First-principles data

Task: estimate the rev-vdW-DF2 result for Co(CH3CH(CH3)NC(CH3)NC(CH3)CH3)(iPr-amd) adsorbed on Co/Si-terminated CoSi(100) (iPr-amd: N,N'-diisopropylacetamidinate) (remark: some starts fell apart, so it may be short-lived).
Answer: shortest bond from adsorbate Co to surface Si 2.20 Å, shortest bond from adsorbate Co to surface Co 2.55 Å, shortest bond from adsorbate C to surface Co 2.09 Å, shortest bond from adsorbate N to surface Co 1.91 Å, shortest bond from adsorbate N to surface Si 1.94 Å and longest C-C bond length within the adsorbate 1.54 Å

Task: estimate the rev-vdW-DF2 result for Co(tmeda)Cl2 adsorbed on Si-terminated CoSi2(111) (tmeda: tetramethylethylenediamine) (remark: some starts fell apart, so it may be short-lived).
Answer: shortest bond from adsorbate Co to surface Si 2.35 Å, shortest bond from adsorbate Co to surface Co 2.45 Å, shortest bond from adsorbate Cl to surface Si 2.25 Å, longest C-N bond length within the adsorbate 1.50 Å, C-C bond length within the adsorbate 1.52 Å and Co-N bond length within the adsorbate 2.12 Å